Computed values

We ran DFT (PBEsol) on a neutral In vacancy (site 2 of 2) in Sc3In2Al3N8 (P2/m) (32-atom cell, from the pure elements) and found that its formation energy E_f is 4.47 eV.

When LiCdI3 (C2/m) is calculated with rev-vdW-DF2, the calculated direct band gap is 2.287 eV.

We ran vdW-DF2 on orthorhombic TaNb3C2 (Pmn21) and found that its DOS within ~0.4 eV of E_F is 0.401 states/eV per atom.

When the (11-20) surface of Pb2SnS2Te (P-3m1) (4.3 Å film) is calculated with HSE06 hybrid DFT, the calculated direct band gap is 2.189 eV.

We ran r2SCAN meta-GGA on a neutral In vacancy (site 3 of 6) in In6N5As (P3m1) (36-atom cell) (remark: doubtful: the moment doesn't fit the electron count, so bands are partly filled on this k-mesh) and found that its total magnetic moment per cell is 1.376 μB and its largest single-site spin moment (m_max) is 0.371 μB.

When orthorhombic MnPd2Pt2Zn3 (Pmmm) is calculated with HISS, the calculated electronic band gap is 0.00 eV.

When the (010) surface of MnB4 (Pnnm) (13.3 Å film) is calculated with PET-OMat-S (machine-learned potential), the surface energy per unit area is 3.71 J/m^2.

We ran r2SCAN meta-GGA on the Lu_Ho defect in cubic HoNi4Au (F-43m) (1 in 4) (remark: doubtful: the cells may be in different spin or electronic states, so their differences needn't come from the stated change) and found that its DOS within ~0.4 eV of E_F is 1.267 states/eV per atom, its spin polarisation of the electronic states near the Fermi level is -62.72 %, its total magnetic moment per cell is 17.41 μB and its largest single-site spin moment (m_max) is 3.716 μB.

We ran MACE-MPA-0 (machine-learned potential) on the O_C defect in cubic Ti3AuC (Pm-3m) (1 in 8) and found that its substitution energy E_sub is -4.05 eV.

We ran r2SCAN meta-GGA on tetragonal MgZn2SSe2 (I-4m2) and found that its atomic volume is 22.7 Å³/atom.

When the (010) face of orthorhombic Ag2SiSeTe2 (Cmc21) (3.7 Å film) is calculated with r2SCAN meta-GGA, the E_vac − E_VBM is 5.40 eV.

We ran DFT (PBEsol) on the Ge_Ni defect (site 1 of 2) in trilayer nickelate La4Ni3O8 (1 in 6) (remark: doubtful: the cells may be in different spin or electronic states, so their differences needn't come from the stated change) and found that its substitution energy E_sub is -0.07 eV.

When the Hf_Ti defect (6-fold site) in cubic Ti2Ni (Fd-3m) (1 in 16) is calculated with r2SCAN meta-GGA, the substitution energy E_sub is 0.22 eV.

When the (11-20) face of rhombohedral Ca2LaN2 (R-3m) (3.7 Å film) is calculated with DFT (PBEsol), the DOS within ~0.2 eV of E_F is 0.272 states/eV per atom.

We ran BEEF-vdW on the (11-20) surface of SrLaPt2As2 (P-3m1) (6.4 Å film) and found that its DOS within ~0.2 eV of E_F is 0.917 states/eV per atom.

When a neutral In vacancy in Mg3ZnIn2 (P4/mmm) (24-atom cell) is calculated with DFT (PBEsol), the DOS within ~0.4 eV of E_F is 0.400 states/eV per atom.

When orthorhombic In7GaP2As6 (Pmm2) is calculated with r2SCAN meta-GGA, the a-axis lattice constant is 4.244 Å, the lattice constant b is 8.492 Å and the lattice parameter c is 12.01 Å.

We ran DFT-LDA on rhombohedral Sr3BiO6 (R-3) and found that its DOS within ~0.4 eV of E_F is 0.905 states/eV per atom.

We ran DFT (PBEsol) on ZrPt6Zn5 (Cmmm) and found that its minimum optical phonon frequency ω_min at the Γ point (imaginary modes negative) is 68.33 cm⁻¹.

When a neutral Te vacancy in Sc4C2SbTe (P-6m2) (32-atom cell, from the pure elements) is calculated with MS-PBEl (remark: doubtful: it includes the strain energy of another functional's geometry), the formation energy E_f is 2.10 eV.

When the (100) surface of TiW4 (I4/m) (10.6 Å film) is calculated with mBEEF, the DOS within ~0.2 eV of E_F is 0.746 states/eV per atom.

We ran r2SCAN meta-GGA on the Si_Al defect in monoclinic Cu2AlS3 (Cc) (1 in 6) and found that its a-axis lattice constant is 6.436 Å, its lattice constant b is 11.16 Å, its lattice parameter c is 6.383 Å, its mean distance between the dopant and its 4 nearest neighbours is 2.164 Å and its volumetric strain based on volume per atom is -0.518 %.

We ran rVV10 on the V_Te^{×} defect (site 3 of 5) in trigonal TiPt4Se5Te5 (P3m1) (45-atom cell) (remark: doubtful) and found that its total magnetic moment per cell is 0.504 μB.

We ran r2SCAN meta-GGA on Fe substituting for Co in VCoPtPd (I-4m2) (1 in 8) (remark: doubtful) and found that its DOS within ~0.4 eV of E_F is 0.671 states/eV per atom, its spin polarisation of the electronic states near the Fermi level is -54.95 %, its total magnetic moment per cell is 2.961 μB and its largest single-site spin moment (m_max) is 3.133 μB.